Simulation summary

## Hf2IrAgSn2 (R3m, no. 160), neutral native Hf interstitial, 24-atom supercell, referenced to the pure elements
BLYP results
remark: doubtful: it includes the strain energy of another functional's geometry
formation enthalpy: 3.84 eV

## Ta6NbRu5Cu2 (Pm, no. 6), neutral Cu antisite on the Ru site (site 5 of 5), 28-atom supercell, referenced to the pure elements
PET-OMat-S (machine-learned potential) results
formation enthalpy: 1.17 eV

## Pb5SnS4Se2 (P1), neutral Pb vacancy (site 4 of 5), 36-atom cell, from the pure elements
LDA results
remark: doubtful: it includes the strain energy of another functional's geometry
formation enthalpy: 1.93 eV

## AgAlSb4O12 (P2/m, no. 10), neutral vacant Sb site (site 2 of 2), 36-atom supercell, referenced to the pure elements
PET-MAD-S 1.6 (machine-learned potential) results
formation enthalpy: 8.50 eV

## YCdInO4 (R3m, no. 160), neutral vacant In site, 28-atom supercell, referenced to the pure elements
r2SCAN+D3(BJ) results
formation enthalpy: 8.60 eV

## Ag2O (P42/nnm), neutral O interstitial, under +1.5% of biaxial strain in the (001) plane, 24-atom cell, Ag-rich
optB88-vdW results
formation enthalpy: 1.36 eV

## Mg2TiGeO6 (R3, no. 146), neutral vacant Ge site, 40-atom supercell, referenced to the pure elements
LDA results
formation enthalpy: 11.55 eV

## SeS (selenium monosulfide) (P2, no. 3), neutral vacant Se site (next to 2 S), in the selenium-rich limit, using a cell of 24 atoms
TPSS results
remark: doubtful: it includes the strain energy of another functional's geometry
formation enthalpy: 0.75 eV

## YAuO2 (P6_3/mmc, no. 194), neutral vacant O site, in-plane strain: -1.5% biaxial, plane: (0001), cell size: 32 atoms, μi = μi(pure element)
SevenNet-0 (machine-learned potential) results
formation enthalpy: 3.85 eV

## Al5BN6 (R3, no. 146), neutral vacant Al site (site 2 of 3), 48-atom supercell, referenced to the pure elements
SevenNet-0 (machine-learned potential) results
formation enthalpy: 8.48 eV

## Mo4S3Se3Te2 (Pm, no. 6), neutral Te antisite on the Se site (site 3 of 3), 24-atom supercell, referenced to the pure elements
vdW-DF results
remark: doubtful: it includes the strain energy of another functional's geometry
formation enthalpy: 1.01 eV

## GaAs (gallium monoarsenide) (P3m1, no. 156), neutral vacant Ga site, in the gallium-rich limit, using a cell of 36 atoms
MACE-MPA-0 (machine-learned potential) results
formation enthalpy: 2.40 eV

## LiSrN (P4_2/mmc, no. 131), neutral native Sr interstitial, 24-atom supercell, referenced to the pure elements
r²SCAN results
remark: doubtful: it includes the strain energy of another functional's geometry
formation enthalpy: 3.43 eV

## Sb4S3Te3, neutral S antisite on the Sb site (next to 2 S and 4 Te) in a sheet, 20-atom supercell, referenced to the pure elements
PBE+D3 results
remark: doubtful: it includes the strain energy of another functional's geometry
formation enthalpy: 1.08 eV

## InAlP2 (P3m1, no. 156), neutral Al antisite on the P site (next to 4 Al), 32-atom supercell, referenced to the pure elements
PET-OMat-S (machine-learned potential) results
formation enthalpy: 3.69 eV

## ScGe2NbO8 (I-4, no. 82), neutral vacant Ge site (site 1 of 2), 24-atom supercell, referenced to the pure elements
MACE-MPA-0+D3(BJ) (machine-learned potential) results
formation enthalpy: 10.20 eV

## In2GeSiO7 (Cm), neutral O vacancy (site 4 of 5), 33-atom cell, from the pure elements
PBE results
remark: doubtful: it includes the strain energy of another functional's geometry
formation enthalpy: 3.19 eV

## Ge6Si5C (P3m1), neutral Ge-on-Si antisite (site 5 of 5), 36-atom cell, from the pure elements
PET-OMAD-S (machine-learned potential) results
formation enthalpy: 0.04 eV

## Sc3In2N5 (R-3m, no. 166), neutral vacant In site, 30-atom supercell, referenced to the pure elements
PBE results
formation enthalpy: 4.47 eV

## WSSe (P-6m2, no. 187), neutral W antisite on the S site, 24-atom supercell, referenced to the pure elements
r²SCAN results
remark: doubtful: it includes the strain energy of another functional's geometry
formation enthalpy: 6.41 eV

## HgCdSeTe (R3m, no. 160), neutral vacant Hg site, 28-atom supercell, referenced to the pure elements
PBE results
remark: doubtful
formation enthalpy: 1.97 eV

## Cu2ClBr (P2_13, no. 198), neutral vacant Cu site (next to 1 Br, 3 Cl and 1 Cu), 32-atom supercell, referenced to the pure elements
PBEsol results
remark: doubtful: it includes the strain energy of another functional's geometry
formation enthalpy: -0.62 eV

## AlB3P2As2 (R3m, no. 160), neutral Al antisite on the As site (4-fold site), 32-atom supercell, referenced to the pure elements
LDA results
formation enthalpy: 1.70 eV

## ferroelectric orthorhombic hafnium(IV) oxide, neutral vacant O site (3-fold site), in the hafnium-rich limit, using a cell of 24 atoms
PBEsol results
formation enthalpy: 1.14 eV

## PtTe (R-3m), neutral Te-on-Pt antisite, 28-atom cell, Pt-rich
rev-vdW-DF2 results
remark: doubtful
formation enthalpy: 1.74 eV

## InGaTe2 (Pm), neutral In vacancy (site 3 of 3), 24-atom cell, from the pure elements
r²SCAN results
remark: doubtful: it includes the strain energy of another functional's geometry
formation enthalpy: 0.07 eV

## GaAl3O6 (R3, no. 146), neutral vacant Al site (site 1 of 3), 40-atom supercell, referenced to the pure elements
MACE-MPA-0 (machine-learned potential) results
formation enthalpy: 11.93 eV

## MgCu2 (Fd-3m), neutral Cu vacancy, 24-atom cell, Cu-rich
PBE results
formation enthalpy: 1.09 eV

## L10 MnGa, neutral vacant Mn site, in the gallium-rich limit, using a cell of 32 atoms
MACE-MPA-0 (machine-learned potential) results
formation enthalpy: 0.24 eV

## InGaSb2 (P-4m2, no. 115), neutral vacant Sb site (next to 4 In), 24-atom supercell, referenced to the pure elements
PET-OMat-S+D3(BJ) (machine-learned potential) results
formation enthalpy: 1.70 eV

## Hf3ZrS5Se3 (Pm), neutral S vacancy (site 4 of 5), 36-atom cell, from the pure elements
r2SCAN+D3(BJ) results
formation enthalpy: 4.12 eV

## BiSb3Te6 (Cm, no. 8), neutral vacant Sb site (site 2 of 3), 30-atom supercell, referenced to the pure elements
PBE+D4 results
formation enthalpy: 1.27 eV